DFT results

Task: estimate the PET-OMat-S (machine-learned potential) result for the (1 1 0) Ga₂CaSr surface in Amm2, orthorhombic (thickness t = 9.1 Å).
Answer: E_surf 0.5 J/m²

Q: What does HSE06 give for the (0 1 0) Pd₃Pt₄ surface in Immm, orthorhombic (thickness t = 5.9 Å) (remark: doubtful: it includes the strain energy of another functional's geometry)?
A: The E_surf is 1.8 J/m².

Q: What does HSE06 give for the (112̄0) Nb₄InC₂Bi surface in P6̄m2, hexagonal (thickness t = 6.5 Å) (remark: doubtful: it includes the strain energy of another functional's geometry)?
A: The E_surf is 1.9 J/m².

Q: What does HSE06 give for the (0 0 1) Zn₃ZrSc surface in Cmcm, orthorhombic (thickness t = 8.5 Å) (remark: doubtful: it includes the strain energy of another functional's geometry)?
A: The E_surf is 1.7 J/m².

Task: estimate the PBEsol result for the (112̄0) TiHfAsP surface in P3̄m1, trigonal (thickness t = 9.0 Å).
Answer: E_surf 1.9 J/m²

Task: estimate the HSE12s result for the (11-20) surface of PdNiIn3 in P-3m1 (4.4 Å film) (remark: doubtful: it includes the strain energy of another functional's geometry).
Answer: E_surf 1.0 J/m²

Q: What does r2SCAN give for the (0 1 0) LuRb₃F₆ surface in C2/m, monoclinic (thickness t = 6.6 Å)?
A: The E_surf is 0.3 J/m².

Task: estimate the r2SCAN result for the (112̄0) SrHOI surface in P6₃mc, hexagonal (thickness t = 8.4 Å).
Answer: E_surf 0.3 J/m²

Q: What does HSE06 give for the (0 0 1) CuKS surface in Pnma, orthorhombic (thickness t = 15.5 Å)?
A: The E_surf is 0.4 J/m².

Q: What does PBEsol give for the (0 1 0) Sr₅BaO₆ surface in C2/m, monoclinic (thickness t = 5.5 Å)?
A: The E_surf is 1.5 J/m².

Task: estimate the PET-MAD-S 1.6 (machine-learned potential) result for the (1 0 0) K₃F₂Br surface in Immm, orthorhombic (thickness t = 12.8 Å).
Answer: E_surf 0.3 J/m²

Task: estimate the MACE-MPA-0 (machine-learned potential) result for the (1 0 0) Ga₅Mg surface in C2/m, monoclinic (thickness t = 9.1 Å).
Answer: E_surf 0.5 J/m²

Task: estimate the PBEsol result for the (1 0 0) Al₃Cu₄Ir₃ surface in P2/m, monoclinic (thickness t = 11.3 Å).
Answer: E_surf 2.0 J/m²

Q: What does PBEsol give for the (110) surface of NiWO4 in P2/c (3.5 Å film) (remark: not the ground state)?
A: The E_surf is 0.8 J/m².

Q: What does MACE-MPA-0 (machine-learned potential) give for the (1 0 1) Ru₂LaSb₂ surface in I4/mmm, tetragonal (thickness t = 4.1 Å)?
A: The E_surf is 1.1 J/m².

Q: What does PBEsol give for the (1 0 0) Bi₂MgSr₂ surface in Cmc2₁, orthorhombic (thickness t = 7.3 Å)?
A: The E_surf is 0.8 J/m².